Computed values

Calculations on HoCo4Ni (P-6m2) with DFT (r2SCAN) yield a formation energy of -0.13 eV/atom.

With DFT (r2SCAN), we obtain for Lu2ZrO5 (C2/c) a formation energy of -3.77 eV/atom.

Calculations on Zr6P2N (C2/m) with DFT (r2SCAN) yield a formation energy of -1.25 eV/atom.

Calculations on TaV15P64 (C2) with DFT (r2SCAN) yield a formation energy of -0.44 eV/atom.

With DFT (r2SCAN), we obtain for Ga2SiS (P-4m2) a formation energy of -0.31 eV/atom.

Calculations on HfRhGa2 (I4mm) with DFT (r2SCAN) yield a formation energy of -0.76 eV/atom.

Calculations on Ta2Se (P4/nmm) with r2SCAN+rVV10 yield a formation energy of -0.53 eV/atom.

Calculations on SrCaSi3 (Cmcm) with DFT (r2SCAN) yield a formation energy of -0.48 eV/atom.